Simulation summary

Formula; Space group; Case; Theory; Remark; Formation energy [eV]
Pd6Sn2P; P31m; neutral C interstitial, 27-atom cell, from the pure elements; N12; doubtful: it includes the strain energy of another functional's geometry; 3.9